{"formula": "Ba2La2O5", "sg": "Pnma", "case": "electrons", "xc": "HSE06 + SOC", "Seebeck coefficient α for a doping density of 1e+21/cm³ at 900 K [μV/K]": -41}
{"formula": "β-indium monoselenide", "case": "p-type transport", "xc": "r2SCAN + SOC", "remark": "The undoped crystal's own electrons and holes change the coefficient by 10 μV/K or more up to 10¹⁸ per cm³ at 900 K, and the second set's often at heavier doping and lower temperature too. Those values hang on the gap, and on giving electrons and holes the same relaxation time. r2SCAN usually makes a gap too narrow. HSE06 gives these bands a gap of 1.18 eV", "Seebeck coefficient α for a doping density of 1e+21/cm³ at 900 K [μV/K]": 59}
{"formula": "Sr₅P₃F", "sg": "P6₃/mcm", "case": "electrons as charge carriers", "xc": "HSE06 + SOC", "Seebeck coefficient α for a doping density of 1e+18/cm³ at 900 K [μV/K]": -712, "Seebeck coefficient α for a doping density of 1e+19/cm³ at 900 K [μV/K]": -514, "Seebeck coefficient α for a doping density of 1e+20/cm³ at 900 K [μV/K]": -316, "Seebeck coefficient α for a doping density of 1e+21/cm³ at 900 K [μV/K]": -129}
{"formula": "zinc zirconate (ZnZrO₃)", "sg": "R-3c", "case": "p-type transport", "xc": "HSE06 + SOC", "Seebeck coefficient α for a doping density of 1e+18/cm³ at 900 K [μV/K]": 856, "Seebeck coefficient α for a doping density of 1e+19/cm³ at 900 K [μV/K]": 658, "Seebeck coefficient α for a doping density of 1e+20/cm³ at 900 K [μV/K]": 460, "Seebeck coefficient α for a doping density of 1e+21/cm³ at 900 K [μV/K]": 268}